Task: estimate the r2SCAN meta-GGA result for a Ga atom (bonded to 4 O; 3.89 Å from the defect) at interstitial H (charge +1; as a hydroxyl; nearest metals Ga at 2.3 Å, Zn at 2.3 Å, Ga at 2.6 Å, Ga at 2.7 Å and Ga at 2.8 Å) in Ga-Zn-O in the amorphous phase (Ga:Zn at. ratio 5:1) (remark: not checked against measurements; a learned potential made the glass; includes a lasting rearrangement of the glass; without the cell's charged background, about 0.2 eV higher per unit of positive charge; with the core hole its sign may differ).
Answer: ΔEB(Ga 1s, initial state) with respect to the pristine-film Ga average 0.27 eV and initial-state ΔBE(Ga 1s) vs. the same atom without the defect 0.01 eV

Task: estimate the r2SCAN+rVV10 result for zinc blende AlN co-doped with 12.5% Sr and 12.5% Ge on the cation sites (zero external stress, random alloy modelled by one Al36Sr6Ge6N48 SQS) (remark: not checked against measurements).
Answer: a 4.512 Å